Simulation summary

Crystal & Symmetry & Case & Theory & Remark & Result \\
\hline
monoclinic Ge3O8Zn2 & #12 & (1 0 0) facet, film thickness 4.8 Å & HISS & - & computed band gap 5.69 eV \\
Mn2GeI6 & - & neutral Mn vacancy in a sheet, 36-atom cell, from the pure elements & r²SCAN+rVV10 & not the ground state; doubtful: it includes the strain energy of another functional's geometry & formation enthalpy 3.17 eV \\
monoclinic Bi3Cd2SbSr4 & #8 & - & r²SCAN & - & average electron effective mass 0.06 mₑ \\
tetragonal Ga8Ir5La4Mg2Rh & #121 & - & GGA-PBEsol & - & density of states within about 0.4 eV of the Fermi energy 0.674 states/eV per atom; energy of mixing ΔE_mix (reference states: MgLa2Ir3Ga4 and MgLa2Rh3Ga4, both in space group P-4m2) 0.634 meV per atom \\
orthorhombic ordered InSe0.5S0.5 & #31 & (1 1 0) facet, film thickness 3.8 Å & PBEsol+D3(BJ) & - & E_vac − E_VBM 5.65 eV \\
Cr2PdTe6 & P-31m & sheet, 1 layer & LDA & - & density of states within about 0.2 eV of the Fermi energy 0.475 states/eV per atom; spin polarization near E_F 61.11 %; largest atomic spin magnetic moment 2.668 μ_B \\
AuY & - & slab model of the (100) surface, ca. 11 Å thick & HSE06 & - & density of states within about 0.2 eV of the Fermi energy 0.560 states/eV per atom \\
ε-titanium monoxide & - & Lu on the Ti site (Lu_Ti) (3-fold site), 1/18 substitution & r²SCAN & - & density of states within about 0.4 eV of the Fermi energy 0.136 states/eV per atom \\
orthorhombic AuSbTe2 & #65 & neutral interstitial Au (Au_i), 32-atom supercell & HSEsol & - & density of states within about 0.4 eV of the Fermi energy 0.384 states/eV per atom \\
monoclinic Cl4OOsTl & #12 & 2D form, 1L & HSE06 & doubtful & density of states within about 0.2 eV of the Fermi energy 0.350 states/eV per atom \\
tetragonal B2CrTa2 & #127 & - & optB88-vdW & - & density of states within about 0.4 eV of the Fermi energy 0.294 states/eV per atom \\
Mg3ZnW4O16 & C2 & - & GAM & doubtful: it includes the strain energy of another functional's geometry & formation energy per atom -1.90 eV atom⁻¹ \\
Ba6PdAu2Ag & R3 & - & BEEF-vdW & - & density of states within about 0.4 eV of the Fermi energy 0.735 states/eV per atom \\
orthorhombic Cu3Pd4V & #51 & Nb on the vanadium site (Nb_V), 1/4 substitution & r²SCAN & doubtful: the cells may be in different spin or electronic states, so their differences needn't come from the stated change & substitution energy E_sub -0.96 eV \\
Heusler Co2GaMn & - & Si on the Mn site (Si_Mn), 1/8 substitution & GGA-PBEsol & - & substitution energy E_sub -1.07 eV \\
InAl3B4As8 & Cm & neutral Al-on-As antisite (site 1 of 8), 48-atom cell, from the pure elements & r²SCAN & - & formation enthalpy 3.01 eV \\